Within r²SCAN+rVV10, the etch step (*N)3SiF + HF(g) + HF(g) → (*N)2SiF2 + *NH + HF(g) (HF breaking the Si-N back bond, with a second HF as the proton's relay) on amorphous Si3N4 with 4.3 NH2 and 4.3 NH per nm² (at the Si that starts bonded to F at 1.60, N at 1.73, N at 1.76 and N at 1.78 Å, whose 1.78 Å bond breaks, 1.16 nm² cell) (remark: its edge-sharing tetrahedra may be unusually reactive; one patch of a glass that a learned potential made; one site of one small amorphous model; the surface is metastable, as it has a lower form) is found to have a length of the new Si-F bond in the product of 1.60 Å and a length of the new N-H bond in the product of 1.01 Å.